PBE predicts that L21 GdPd2In has an E_f of -0.78 eV per atom.

r²SCAN predicts that Sc2NiPt (space group Fm-3m) has an E_f of -0.91 eV per atom.

r2SCAN+rVV10 predicts that K5CoO2Se (space group P4/mmm) has an E_f of -1.27 eV per atom.

r²SCAN predicts that HPC-Bi2O3 has an E_f of -1.23 eV per atom. In the lab, Bi2O3 (monoclinic, P21/c) shows a formation enthalpy of -574 kJ/mol (298 K).

r²SCAN predicts that Sr3Mn2O8 (space group R-3m) has an E_f of -2.54 eV per atom.

PBE gives Lu6WO12 (space group R-3) an E_f of -3.28 eV per atom.

PBE0 gives LiFe2CrO4 (space group C2) an E_f of -1.90 eV per atom.

r²SCAN gives Cs2Hg2I5Br (space group C2) (spin-restricted) an E_f of -0.95 eV per atom.

r²SCAN predicts that Ti2Ru4ZnAl (space group P4/mmm) has an E_f of -0.60 eV per atom.

r²SCAN gives CaYIr4B4 (space group F222) an E_f of -0.81 eV per atom.

r²SCAN predicts that V2Re3Ru2Al3 (space group P4/mmm) has an E_f of -0.50 eV per atom.

PBE predicts that Mg3Pd (space group Cmcm) has an E_f of -0.40 eV per atom.

r²SCAN gives Gd4Fe9Co5 (space group R-3m) an E_f of -0.08 eV per atom.

PBE predicts that Rh2VGa (space group Fm-3m) has an E_f of -0.48 eV per atom.

r²SCAN gives Sr4Be3Si3F2 (space group R3m) an E_f of -1.28 eV per atom.

r²SCAN gives ordered Mg0.8Zn0.2Zr (space group P4mm) an E_f of -0.07 eV per atom.